We ran r²SCAN + transition-state theory with r²SCAN vibrations on V_Al on the Al-terminated D0_22 Al<sub>3</sub>Nb(110) surface (most stable bulk-truncated termination) (remark: this method missed its lab check on pure metals' adatoms) and found that its log10 of the defect's own diffusion coefficient in cm²/s at 300 °C (along [-110]) is -9.3, its log10 of the surface mass-transport diffusivity δD in cm³/s at 100 °C (along [-110], stoichiometric crystal) is -39.5, its log10 of the surface mass-transport diffusivity δD in cm³/s at 300 °C (along [-110], stoichiometric crystal) is -29.0 and its log10 of the surface mass-transport diffusivity δD in cm³/s at 400 °C (along [-110], stoichiometric crystal) is -26.1.